Simulation summary

When Al substituting for Si at the Σ3 (111)[1-10] symmetric tilt boundary in fluorite NiSi2 (one segregated atom for every 0.88 nm² of boundary) is calculated with DFT (PBEsol) (remark: not checked against measurements), the E_seg at the most stable segregation site, relative to a substitutional site in bulk NiSi2 (negative if bound) is 0.47 eV.